Relaxed structures from a DFT study of the reaction SiH3Cl* → SiH2Cl* + H* on Si-terminated NbSi2(10-12) precovered with 5.2 I per nm²

They can include metastable forms and reference structures, such as a clean host or a free molecule. Learned potentials proposed many of the starting structures, and made any amorphous part.

A slab (I8Nb27Si60), relaxed in rev-vdW-DF2 with the first 45 atoms held:
95
Lattice="14.3393 0 0 -4.658 10.7008 0 0 0 25" pbc="T T F"
Si 10.837 1.617 6
Si 6.56 2.243 6.037
Si -0.275 5.184 6
Si 9.787 5.81 6.037
Si 2.952 8.751 6
Si -1.325 9.377 6.037
Si 13.782 0.504 6.487
Si 2.67 4.071 6.487
Si 5.897 7.638 6.487
Nb 8.364 0.541 6.881
Si 4.105 1.081 6.863
Nb 11.592 4.108 6.881
Si 7.332 4.648 6.863
Nb 0.479 7.674 6.881
Si 10.559 8.215 6.863
Nb 0.284 2.986 7.313
Nb 3.511 6.553 7.313
Nb 6.738 10.12 7.313
Nb 1.702 0.082 7.744
Nb 4.929 3.648 7.744
Nb 8.156 7.215 7.744
Si 9.119 3.031 7.763
Si -1.993 6.598 7.763
Si 1.234 10.165 7.763
Si 12.238 1.901 8.138
Si 1.126 5.468 8.138
Si 4.353 9.035 8.138
Si 6.803 2.023 8.588
Si 2.526 2.649 8.626
Si 10.03 5.59 8.588
Si 5.754 6.216 8.626
Si -1.082 9.157 8.588
Si 8.981 9.783 8.626
Si 9.748 0.911 9.076
Si -1.364 4.478 9.076
Si 1.863 8.045 9.076
Nb 4.331 0.947 9.47
Si 0.071 1.487 9.451
Nb 7.558 4.514 9.47
Si 3.298 5.054 9.451
Nb 10.785 8.081 9.47
Si 6.526 8.621 9.451
Nb 10.59 3.393 9.901
Nb -0.523 6.96 9.901
Nb 2.704 10.526 9.901
Nb 12.013 0.505 10.292
Si 5.086 3.435 10.312
Nb 0.899 4.066 10.286
Si 8.311 6.987 10.319
Nb 4.124 7.634 10.289
Si -2.792 10.569 10.329
Si 8.225 2.295 10.704
Si 11.447 5.863 10.705
Si 0.341 9.431 10.708
Si 12.831 3.074 11.155
Si 5.942 6.004 11.226
Si 1.727 6.628 11.153
Si 9.139 9.545 11.24
Si 4.96 10.191 11.155
Si 2.694 2.42 11.264
Si 8.945 4.912 11.726
Si 5.724 1.314 11.763
Si -2.161 8.443 11.756
Nb 0.271 1.396 11.999
Nb 3.523 4.955 12.002
Nb 6.747 8.495 12.028
Si 10.444 1.875 12.203
Si -0.645 5.422 12.181
Si 2.595 8.991 12.175
Nb 3.351 0.203 12.446
Nb 6.582 3.783 12.38
Nb 9.777 7.34 12.431
Nb 8.004 0.817 12.843
Nb 11.211 4.392 12.841
Nb 0.122 7.943 12.839
Si 12.268 0.39 12.91
Si 1.166 3.929 12.911
Si 4.415 7.498 12.913
Si 4.235 2.772 13.138
Si -3.674 9.894 13.102
Si 7.324 6.186 13.217
Si 8.844 3.171 13.529
Si -2.21 6.682 13.517
Si 1.03 10.241 13.52
Si -1.132 2.901 13.74
Si 2.2 6.533 13.746
Si 5.382 10.076 13.736
I 3.158 1.485 15.12
I 9.606 8.663 15.099
I 6.95 0.413 15.566
I 10.067 4.147 15.557
I -0.929 7.548 15.562
I 2.734 5.894 16.142
I -0.695 2.289 16.17
I 5.827 9.445 16.159
